DFT results

With r²SCAN+rVV10, we obtain for initially clean Ag(111) after adsorption of 10.4 O atoms per nm² (simulation cell with a 0.86 nm² cross-section parallel to the surface) (remark: a rebuilt layer, which a real surface needn't reach) a number of broken back bonds in the cell of 30.

With r²SCAN+rVV10, we obtain for initially bare bixbyite Y2O3(111), after replacing 3.1 O per nm² by 2 Br each (1.94 nm² cell) (remark: a rebuilt layer, which a real surface needn't reach) a number of broken back bonds in the cell of 2.

Calculations on initially bare CoSi2(111), ending in a Si-Co-Si trilayer, after adsorbing 0.9 Cl per nm² (1.10 nm² cell) with r²SCAN+rVV10 yield a number of broken back bonds in the cell of 0.